DFT results

We ran r2SCAN meta-GGA on Y2LaScSi4O14 (C2) (remark: doubtful: it includes the strain energy of another functional's geometry) and found that its energy of mixing from YScSi2O7 and YLaSi2O7 in the C2 structure is 22.65 meV/atom.